Task: estimate the Boltzmann transport with scattering in proportion to the density of states (r²SCAN's bands fitted to HSE06's, with spin-orbit coupling) result for cubic cesium rubidium gold chloride (Cs3RbAuCl3) [Pm-3m] (temperature: 600, bands: hse06, doping: 21).
Answer: thermoelectric power for 10²¹ electrons/cm³ at 600 K assuming a relaxation time inversely proportional to the density of states -28 μV K⁻¹ and S (p-type, 10²¹ cm⁻³, 600 K, 1/τ ∝ DOS) 8 μV K⁻¹

Q: What does r²SCAN give for a (0 1 0) slab of orthorhombic lithium bismuth oxide (LiBiO2) [Pmn21]?
A: The ionization energy is 4.61 eV.

Q: What does r²SCAN give for tetragonal ordered Hf2Ni2GaSb0.5As0.5 [I-42m]?
A: The G is 86 GPa and the Young's modulus E is 216 GPa.

Task: estimate the the Bethe-Salpeter equation (on r²SCAN's bands) result for SnO2 [I-43m].
Answer: BSE binding energy of the lowest singlet exciton 1.287 eV, exciton singlet–triplet splitting 410.5 meV, oscillator strength f of the lowest-energy bright exciton, maximized over light polarization 0.4 per nm³, first bright exciton's total oscillator strength 0.42 per nm³, E(first non-dark singlet) − E(S1) 0.000 meV and E(first bright exciton) − E(S1) 0.000 meV
Measurements on SnO2 (rutile, P42/mnm) find an exciton binding energy of 0.033 eV (single crystal, 1.3 K, Rydberg of series n = 2 to 5, exciton absorption series).

Q: What does r²SCAN give for tetragonal BaLa2S2F4 [I4/mmm]?
A: The calculated Eg is 2.27 eV.

Q: What does r²SCAN give for a (01-15) slab of rhombohedral Sn-Bi compound Sn4Bi [R-3m]?
A: The surface energy σ is 0.32 J m⁻².

Q: What does r²SCAN give for monoclinic palladium titanium oxide (Pd2TiO6) [C2/m]?
A: The K0 is 173 GPa.

Q: What does r²SCAN, with independent particles give for trigonal nickel phosphide (Ni3P) [P-3c1] (gap: HSE06)?
A: The thickness for OD 3 at 193 nm is 72 nm, the 193 nm refractive index (RI) of the film is 2.02 and the imaginary part of the film's refractive index at 193 nm is 1.47.

Task: estimate the r²SCAN+rVV10 result for zircon-type TbCrO4.
Answer: density 5.78 g/cc and energy above the convex hull of competing phases 8 meV per atom

Task: estimate the HSE06 with spin-orbit coupling result for monoclinic ordered Sn0.5Ge0.5Te [Cm].
Answer: Eg,dir − Eg (HSE06+SOC) 0.08 eV and decrease in the HSE06 bandgap on including SOC 0.14 eV

Task: estimate the r²SCAN+U result for AgPb2Zn2GaW2O12 [I41/acd].
Answer: formation energy per atom -1.79 eV atom⁻¹

Task: estimate the r²SCAN+U result for Bi2MnO4 [Imm2].
Answer: K0 69 GPa

Q: What does HSE06 give for rhombohedral CuSiPS [R3m]?
A: The minimum direct CB1–CB2 splitting near the CBM (HSE06, up to 5 eV) is 0.78 eV and the limited electron density-of-states effective mass (HSE06) is 1.40 m_0.

Q: What does HSE06 give for monoclinic Cu3Ag3Sn4Si6P12 [C2]?
A: The formation energy per atom is -0.16 eV atom⁻¹.

Task: estimate the rev-vdW-DF2 result for tetragonal barium aluminum silicide (BaAlSi) [P4/nmm].
Answer: formation energy per atom -0.36 eV atom⁻¹

Q: What does Boltzmann equation in PET-MAD, on a structure that the potential relaxed and DFT didn't give for orthorhombic cesium indium antimonide (Cs2InSb2) [Cmcm] (temperature: 300)?
A: The mean frequency-normalised phonon linewidth at 300 K from MLIP-based Boltzmann transport is 10.40 %.

Task: estimate the r²SCAN result for LaNdRhIrO6 [R3].
Answer: density 9.09 g/cc and energy above the convex hull of competing phases 63 meV per atom

Task: estimate the r²SCAN result for BePd2S3 [C2/m].
Answer: formation energy per atom -0.65 eV atom⁻¹

Task: estimate the r²SCAN result for a (0 0 1) slab of tetragonal Cs-Zn-Bi compound CsZn2Bi2 [I4/mmm].
Answer: surface energy σ 0.24 J m⁻²

Task: estimate the Boltzmann equation in the hybrid HSE06 result for V2SiO4 [Fd-3m] (temperature: 300).
Answer: HSE06-BTE average phonon linewidth normalized by frequency at 300 K 0.70 % and ratio of coherences' conductivity κC to total lattice thermal conductivity at 300 K (Boltzmann equation, HSE06) 2.00 %

Task: estimate the r²SCAN result for trigonal BiSbTe4 [P3m1].
Answer: calculated Eg 0.62 eV

Task: estimate the the bands' velocities (r²SCAN, with PBEsol's spin-orbit correction) result for cubic ordered Ta0.75Nb0.25Tc [Im-3m] (spin-orbit: if heavy).
Answer: plasma frequency ωp (r²SCAN, with any spin-orbit correction) 5.32 eV

Q: What does Boltzmann transport at a constant relaxation time (r²SCAN's bands fitted to HSE06's, with spin-orbit coupling) give for beta-MoGe2?
A: The undoped Seebeck coefficient at 600 K is -4 μV K⁻¹, the conductivity effective mass at an electron concentration of 10²⁰ cm⁻³ and 600 K is 0.39 m_0, the Seebeck coefficient at 600 K and an electron concentration of 10²⁰ cm⁻³ in the constant relaxation time approximation is -8 μV K⁻¹, the hole m*_cond at p = 10²⁰ cm⁻³ and 600 K is 0.35 m_0, the thermopower at 600 K for hole doping of 10²⁰ cm⁻³ within the constant scattering time approximation is -1 μV K⁻¹ and the n-type Fermi surface complexity factor Nv*K* at 10²⁰ cm⁻³ and 600 K is 2.5.

Q: What does r²SCAN give for monoclinic lithium vanadium oxide (LiVO3) [C2/c]?
A: The ε∞ is 3.40, the lowest Γ-point optical vibrational wavenumber is 88 1/cm, the highest zone-centre vibrational frequency including the LO shift is 1021 1/cm and the average frequency ω_avg of the polar lattice vibrations is 387 1/cm.

Task: estimate the r²SCAN result for cubic magnesium iridium germanide (Mg2Ir3Ge5) [I-43m].
Answer: G 64 GPa and Young's modulus E 169 GPa

Q: What does HSE06 give for TiSnO4 [I-4m2]?
A: The V/N is 12.5 Å³ per atom.

Q: What does r²SCAN give for Ga3GeO6 [Ia-3]?
A: The V/N is 10.4 Å³ per atom.

Q: What does r²SCAN give for rhombohedral Ni3C?
A: The K0 is 216 GPa.

Q: What does r²SCAN give for a (4 0 1) slab of monoclinic Zr-Ti compound ZrTi2 [C2/m]?
A: The E_vac − EF is 3.82 eV.

Q: What does Boltzmann equation in PET-MAD, on a structure that the potential relaxed and DFT didn't give for trigonal sodium magnesium aluminum arsenide (NaMgAlAs2) [P3m1] (temperature: 300)?
A: The average κL at 300 K (MLIP, BTE) is 3.76 W/(m·K), the κL along the highest-κL direction (BTE, MLIP, 300 K) is 5.09 W/(m·K), the lowest directional lattice thermal conductivity at 300 K from the Boltzmann transport equation with a machine-learning interatomic potential is 1.09 W/(m·K), the lattice thermal conductivity anisotropy ratio κ_max/κ_min at 300 K (BTE, machine-learned potential) is 4.68, the directionally averaged lattice thermal conductivity κL of the isotopically pure crystal at 300 K from the phonon BTE with an ML potential is 3.77 W/(m·K) and the mean frequency-normalised phonon linewidth at 300 K from MLIP-based Boltzmann transport is 1.97 %.

Q: What does Boltzmann equation in r²SCAN+rVV10 give for rhombohedral ScSb3Te6 [R-3m] (remark: relaxed again to a volume 8% larger than its try's)?
A: The ratio of coherence conductivity κc to total lattice thermal conductivity κL at 300 K (BTE with the r2SCAN functional) is 13.90 %, the ratio of κL in the most conductive direction to that in the least conductive at 300 K (Boltzmann transport, r²SCAN) is 2.99, the minimum over directions of the lattice thermal conductivity (LTC) at 300 K using r²SCAN with a dispersion correction is 0.63 W/(m·K), the mean phonon Γ/ω (r2SCAN+vdW, 300 K) is 2.6 % and the directionally averaged lattice thermal conductivity κL at 300 K from the r2SCAN phonon BTE is 1.47 W/(m·K).

Q: What does r²SCAN+U give for Ni6PtO8 [Fm-3m] (temperature: 300) (remark: without scattering by spins)?
A: The maximum directional κL at 300 K from the r2SCAN+U phonon Boltzmann transport equation is 17.28 W/(m·K), the average lattice thermal conductivity of the isotopically pure crystal at 300 K (BTE, r2SCAN+U) is 17.51 W/(m·K), the r2SCAN+U phonon thermal conductivity in the a direction at 300 K from Boltzmann transport theory is 17.28 W/(m·K), the lattice contribution to the thermal conductivity along b at 300 K (Peierls–Boltzmann equation, r2SCAN with a Hubbard U correction) is 17.28 W/(m·K) and the r²SCAN+U Boltzmann transport lattice thermal conductivity κ_lat along [001] at 300 K is 17.28 W/(m·K).